Computed values

Formula; Symmetry; Case; Theory; Remark; Result; observed
Au3GeSb; P-1, no. 2; -; MS-PBEl; -; electronic DOS in a window of about ±0.2 eV centered on the Fermi energy 0.335 states/eV per atom; -
TiPSe(001) surface; Immm, no. 71; 12.0 Å thick film; DFT-HSE06; doubtful: it includes the strain energy of another functional's geometry; surface energy σ 1.58 J/m^2; -
Cu2Au4Sr3(001) surface; C2/m, no. 12; 8.4 Å thick film; DFT-r2SCAN; doubtful; electronic DOS in a window of about ±0.2 eV centered on the Fermi energy 0.348 states/eV per atom; -
BiBa2KO; P2/m, no. 10; Cl_O, 1 out of 6; DFT-HSE06; -; energy of substitution 1.37 eV; -
Zn4Cd3Se7; R3, no. 146; neutral O_i, 28-atom cell, chemical potentials of the pure elements; DFT-HSE06; -; formation energy E_f 0.24 eV; -
M-type GdTaO4; C2/c; La substituting for Gd, 1 in 4; HISS; -; "calculated max. energy gap near E_F 6.388 eV; calculated HOMO-LUMO gap 6.388 eV; total spin moment m_s of the cell 21 μ_B; maximum local spin moment 6.938 μ_B"; -
InFeHf2(110) surface; P4/mmm, no. 123; 8.6 Å thick film; WC; -; workfunction 3.90 eV; -
SnZrTe4; Cmc21, no. 36; -; r2SCAN+rVV10; -; "ρ 6.202 g/cm^3; nearest-neighbor distance averaged over all atoms 2.836 Å; length of lattice vector a 4.080 Å; cell length b 16.48 Å; c-axis length 11.47 Å; average nearest-neighbor distance around Zr (CN = 8) 3.017 Å"; -
GaIn5Se3S3; P1, no. 1; -; r2SCAN+D3(BJ); -; "length of lattice vector a 3.886 Å; cell length b 8.562 Å; c-axis length 10.33 Å"; -
AlZn5Y6(010) surface; Cmmm, no. 65; 15.0 Å thick film; DFT-HSE06; -; electronic DOS in a window of about ±0.2 eV centered on the Fermi energy 0.623 states/eV per atom; -
Bi2Ni2HfMg; I-42d, no. 122; -; DFT-PBEsol; -; lowest zone-center optical phonon frequency (negative if imaginary) 73.64 cm-1; -
LaLi2NaP2(11-20) surface; P-3m1, no. 164; 8.6 Å thick film; MS0; -; electron affinity χ 2.26 eV; -
RuCo2Cu; P4/mmm; neutral Cu vacancy, 32-atom cell; DFT-r2SCAN; -; "electronic DOS in a window of about ±0.4 eV centered on the Fermi energy 0.559 states/eV per atom; spin polarization near the Fermi level -23.48 %; total spin moment m_s of the cell 46.66 μ_B; maximum local spin moment 2.161 μ_B"; -
CoTeBr; C2/m, no. 12; -; rVV10; -; lowest zone-center optical phonon frequency (negative if imaginary) 83.93 cm-1; -
rock-salt yttrium monosulfide; -; -; DFT (LDA); -; "electronic DOS in a window of about ±0.2 eV centered on the Fermi energy 0.425 states/eV per atom; mean Fermi speed 9.235 10⁵ m/s"; -
TiHfTaSe6; P3m1; neutral Se vacancy (site 4 of 6), 36-atom cell, from the pure elements; r2SCAN-L; doubtful: it includes the strain energy of another functional's geometry; formation energy E_f 2.37 eV; -
In2AlRhY3Ge2; Ama2, no. 40; -; DFT-r2SCAN; -; mean atomic volume 21.1 Å3/atom; -
TaTiCN(11-20) surface; R3m, no. 160; 7.7 Å thick film; optB88-vdW; -; workfunction 3.91 eV; -
L12 Ni3Ge; Pm-3m, no. 221; Pd_Ge, 1 out of 8; DFT-PBEsol; -; "electronic DOS in a window of about ±0.4 eV centered on the Fermi energy 1.006 states/eV per atom; spin polarization near the Fermi level -6.05 %; total spin moment m_s of the cell 1.405 μ_B; maximum local spin moment 0.062 μ_B"; -
SnO2 (tin dioxide); Pnma, no. 62; -; MS0; doubtful: it includes the strain energy of another functional's geometry; formation energy from the elements -1.68 eV/atom; SnO2 (rutile, P42/mnm): formation enthalpy = -138.8 kcal/mol
Ag2Pt3(0001) surface; P-3m1, no. 164; 11.8 Å thick film; DFT-r2SCAN; -; surface energy σ 1.10 J/m^2; -
Al3TaLaSr3O12; Amm2, no. 38; neutral V_Sr (site 1 of 2), supercell size: 40 atoms; DFT-r2SCAN; -; electronic DOS in a window of about ±0.4 eV centered on the Fermi energy 0.565 states/eV per atom; -
InAu2SbBi2; -; slab cut parallel to the (11-20) plane, ~9 Å thick, indexed on the ordered crystal's axes, outermost In replaced by Al; DFT-HSE06; -; calculated band gap E_g 0.00 eV; -
Ta3V2TiGe3; Amm2, no. 38; -; optPBE-vdW; -; formation energy from the elements -0.32 eV/atom; -